Computed values

Compound	Space group	Case	Theory	Remark	¹¹B Fermi contact term A$_{iso}$ [MHz]	Axial part b of the boron-11 hyperfine tensor (where A∥ = a + 2b) [MHz]
h-BN	P6$_3$/mmc, #194	defect pair of a Mg dopant on a B site and interstitial H (Mg$_{B}$–H$_{i}$), at the measured lattice, charge +1, spin 1/2, about C1 symmetry, nucleus: B with 3 N at 1.44 Å, 1.44 Å from the atom with the most spin	HSE	in a test radical the isotropic part was over 25% off the all-electron value	-18.0	3.30